Calculated properties

SrMgIn3 (I-4m2), (100) surface plane, 4.7 Å thick layer
functional: r²SCAN
mean distance to the nearest neighbour: 3.006 Å
distance between the film's outermost nuclei: 3.491 Å
shortest distance between two atoms: 2.875 Å

PdAu2Sn6 (C2/m), (100) surface plane, 5.0 Å thick layer
functional: r²SCAN
surface energy: 0.6 J/m2

PdAgO3 (Cmmm), neutral antisite palladium on the silver sublattice (8-fold site), pure-element reservoirs, 30-atom supercell
functional: r²SCAN
formation energy: -0.1 eV

Mn3Ga2Al (Cmmm), (100) surface plane, 7.6 Å thick layer
functional: HISS
largest spin moment on one atom: 4.289 μB

Pt3In4 (R-3m), cadmium atom occupying an indium lattice site (7-fold site), substituted fraction x = 1/16
functional: OFR2
density of states within about 0.4 eV of the Fermi level: 0.408 states/eV per atom

PtNi6Zn2 (C2/m), (100) surface, 11.3 Å film
functional: HSE
net magnetic moment: 0.5 μB/atom

Sn2GeTe4 (C2/m)
functional: optPBE-vdW
formation energy: -0.1 eV/atom

HgGa4Sb4Te (R3m), tin atom occupying an antimony lattice site (site 3 of 4), substituted fraction x = 1/16
functional: GGA-PBEsol
theoretical gap between filled and empty levels: 0.000 eV

Y8C3Se4O (R-3m), neutral selenium self-interstitial, periodic cell with 32 atoms
functional: v2-sregTM
density of states within about 0.4 eV of the Fermi level: 0.171 states/eV per atom

Zn5STe4 (Imm2), (100) surface plane, 6.3 Å thick layer
functional: vdW-DF2
ionization energy: 5.6 eV

orthorhombic CaPbO3, (001) surface plane, 11.3 Å thick layer
functional: HISS
ionization energy: 7.2 eV

MoRu7Co2 (Cm), neutral ruthenium monovacancy (site 7 of 7), periodic cell with 30 atoms
functional: HISS
density of states within about 0.4 eV of the Fermi level: 0.685 states/eV per atom

Ag2Te3 (Immm), (010) surface, 13.0 Å film
functional: HSE
theoretical band gap: 0.0 eV

GeSSe (Pmm2), 2D sheet, number of layers: 2
functional: r²SCAN+D3(BJ)
remark: doubtful
electron affinity: 4.0 eV

cubic Zr2C (Fd-3m), (001) surface, 9.3 Å film
functional: vdW-DF3-opt1
remark: doubtful: it includes the strain energy of another functional's geometry
surface energy: 2.0 J/m2

Ru2In3Pb (Fmmm)
functional: PBEsol+DMFT
largest lasting moment of a d shell in the paramagnet: 0.108 μB
largest instantaneous moment of a d shell: 1.457 μB
mass enhancement of the quasiparticles: 1.125

SrPb2Te3 (P-3m1), neutral Te vacancy (next to 6 Pb), 24-atom cell, from the pure elements
functional: r²SCAN+rVV10
formation energy: 2.7 eV

MgYRh2SnSi (C2/m)
functional: PET-OMat-S (machine-learned potential)
bulk modulus: 97 GPa

V3Cr (Immm), (010) surface, 8.3 Å film
functional: vdW-DF-cx
theoretical band gap: 0.0 eV

Co2GaGe (Fm-3m), (110) surface plane, 8.1 Å thick layer
functional: GGA-PBEsol
net magnetic moment: 0.0 μB/atom

Ge5Si3 (Pm)
functional: evGW@r²SCAN
theoretical widest gap near the Fermi level: 0.660 eV
theoretical gap between filled and empty levels: 0.660 eV

BaMnCO3F2 (P63/m)
functional: GGA-PBEsol
largest spin moment on one atom: 4.197 μB

IrZn8 (I4/mmm), (100) surface plane, 12.2 Å thick layer
functional: GGA-PBEsol
remark: doubtful
density of states within about 0.2 eV of the Fermi level: 0.350 states/eV per atom

V2MoMn (Fm-3m), Zn substituting for Mn, 1 in 8
functional: r²SCAN
density of states within about 0.4 eV of the Fermi level: 0.662 states/eV per atom